First-principles data

At the DFT (LDA) level, Ba7SrS8 in P-6m2 (remark: doubtful: it includes the strain energy of another functional's geometry) shows an energy of mixing from BaS and SrS in the P63/mmc structure of 7.124 meV/atom.